compound & space group & method & mass density [g/cc] & mean nearest-neighbor separation [Å] \\
\hline
trigonal InGa$_2$N$_3$ & P3m1, no. 156 & GGA-PBEsol & 6.454 & 1.969 \\